First-principles data

## CrNbSe4 (Cmmm)
GGA-PBE results
remark: doubtful: it includes the strain energy of another functional's geometry
heat of formation: -0.49 eV atom⁻¹

## W3Co2Ni (P-3m1)
SevenNet-0 (machine-learned potential) results
heat of formation: 0.01 eV atom⁻¹